DFT results

Q: What does r2SCAN meta-GGA give for Ba₂O₆PbTi in Pc, no. 7?
A: The theoretical VBM–CBM gap is 1.46 eV.

Task: estimate the PBE0 result for Y5AlSi6O21 in C2.
Answer: theoretical VBM–CBM gap 7.35 eV

Task: estimate the r2SCAN+rVV10 result for Cl₂Mg₈S₅Se₂ in Immm, no. 71.
Answer: ΔE_f -1.72 eV/atom

Task: estimate the r2SCAN meta-GGA result for Al₂CuNaSi in P4/nmm, no. 129.
Answer: magnetization M 0.00 μ_B/atom

Q: What does vdW-DF-cx give for hexagonal GeSb4Te7 in P-3m1?
A: The theoretical minimum direct energy gap is 0.05 eV.

Q: What does r2SCAN, against HSE06's band edges give for the point defect Hᵢ in half-Heusler LiSbZn?
A: The donor depth below E_c is 1.09 eV, the defect acceptor level above the valence band edge is 0.05 eV, the depth of the deepest CTL from the closest band edge is 0.05 eV and the formation energy of H_i⁺ at the VBM is 1.84 eV.

Task: estimate the r2SCAN meta-GGA result for NbO₆TiZr in P2₁/c, no. 14.
Answer: theoretical VBM–CBM gap 0.00 eV

Task: estimate the r2SCAN+rVV10 result for the (0001) surface of LaMg3Sb3 in R-3.
Answer: specific surface energy 0.76 J m-2

Task: estimate the RPBE result for the (001) AsSiTa surface in P4/nmm, no. 129 (slab: large).
Answer: RPBE adsorption energy of NH₃ -0.12 eV

Q: What does r2SCAN meta-GGA give for Co₂OsSc₁₂Si₂Sn in Immm, no. 71?
A: The volume is 20.1 Å3/atom.

Task: estimate the r2SCAN meta-GGA result for AlGaPdPt in P2₁, no. 4.
Answer: volume 14.6 Å3/atom

Q: What does r2SCAN+rVV10 give for S₁₁Se₉Ti₃W₄Zr₃ in P3, no. 143?
A: The theoretical minimum direct energy gap is 0.20 eV.

Task: estimate the r2SCAN meta-GGA result for Hf2Os4InSb in P4/mmm.
Answer: ΔE_f -0.27 eV/atom

Q: What does HSE06+D3 give for a neutral Te vacancy in Cs8PbSn3Te12 in P1?
A: The vacancy-induced Δμ_tot is 0.00 μB.

In the lab, Al2Ti (I41/amd) shows a density of 3.512 g/cm³ (X-ray density).
Task: estimate the r2SCAN meta-GGA result for Al₂Ti in C2/m, no. 12.
Answer: D_calc 3.58 g/cc, cohesive energy E_c 4.40 eV/atom and density of states at the Fermi energy 0.386 per eV per atom

Task: estimate the r2SCAN meta-GGA result for Mg₁₅S₁₆Zn in I-43m, no. 217.
Answer: G 22 GPa and Young's modulus 58 GPa

Q: What does r2SCAN meta-GGA give for As₂InW₁₇ in P4/mmm, no. 123?
A: The D_calc is 16.48 g/cc, the energy above the convex hull of competing phases is 72 meV atom⁻¹, the cohesive energy E_c is 7.16 eV/atom and the density of states at the Fermi energy is 0.46 per eV per atom.

Q: What does r2SCAN+rVV10 give for GaInO₆Te in P4₂nm, no. 102?
A: The D_calc is 6.69 g/cc, the energy above the convex hull of competing phases is 37 meV atom⁻¹ and the cohesive energy E_c is 4.47 eV/atom.

Task: estimate the r2SCAN meta-GGA result for the (10-14) surface of SrCa(CO3)2 in R-3.
Answer: valence band maximum below the vacuum level 5.93 eV

Task: estimate the r2SCAN meta-GGA result for the point defect V_N⁰ in NZn₂Zr₄ in Fd-3m, no. 227 (N-rich growth conditions).
Answer: defect formation enthalpy ΔH_f 4.62 eV

Task: estimate the r2SCAN+rVV10 result for AsTe in Fm-3m, no. 225.
Answer: D_calc 6.63 g/cc, energy above the convex hull of competing phases 125 meV atom⁻¹, cohesive energy E_c 2.66 eV/atom and density of states at the Fermi energy 0.48 per eV per atom

Q: What does DD-r2SCANH with spin-orbit coupling give for HgSe₂Zn in I-42d, no. 122?
A: The lowest direct band-to-band transition energy minus band gap in DD-r2SCANH is 0.00 eV.

Measurements on TiO2 (rutile, P42/mnm) find a density of 4.2 g/cm³.
Q: What does r2SCAN+U give for TiO2 in I4/mmm?
A: The D_calc is 2.52 g/cc and the energy above the convex hull of competing phases is 80 meV atom⁻¹.

Task: estimate the r2SCAN+U result for In₃O₁₆V₄Zn in P2/m, no. 10.
Answer: bulk modulus B 79 GPa

Task: estimate the r2SCAN meta-GGA result for AlBiO₆SrTi in R3, no. 146.
Answer: volume 11.4 Å3/atom

Task: estimate the r2SCAN meta-GGA result for AlMnTi in Imma, no. 74.
Answer: theoretical VBM–CBM gap 0.00 eV

Q: What does r2SCAN+U, with HSE06's ε∞ give for B₂HfNiO₆ in R-3, no. 148?
A: The static dielectric constant is 11.0.

Task: estimate the r2SCAN meta-GGA result for the (010) surface of NbGaGe in Cmcm.
Answer: ΔE_ads of undissociated H₂ at the r²SCAN level -0.21 eV

In experiments on CHf2Sn (P63/mmc), the density is 11.8 g/cm³.
Task: estimate the r2SCAN meta-GGA result for CHf₂Sn MAX phase in P6₃/mmc, no. 194.
Answer: D_calc 11.69 g/cc, cohesive energy E_c 6.73 eV/atom and density of states at the Fermi energy 0.375 per eV per atom

Q: What does r2SCAN+rVV10 give for Gd₅IrSb₄ in I4/m, no. 87 (remark: the magnetic order is undecided)?
A: The largest local moment is 7.04 μB, the magnetisation μ_0M is 0.28 T and the energy of the lowest non-ferromagnetic order relative to the ferromagnetic state is -5 meV per magnetic atom.

Task: estimate the r2SCAN, against HSE06's band edges result for interstitial Cl in SrHfO3 in Pnma.
Answer: donor depth below E_c 3.70 eV, defect acceptor level above the valence band edge 2.15 eV and depth of the deepest CTL from the closest band edge 2.15 eV

Task: estimate the r2SCAN meta-GGA result for Al₃Ni₄Si₂ in R-3m, no. 166.
Answer: magnetization M 0.00 μ_B/atom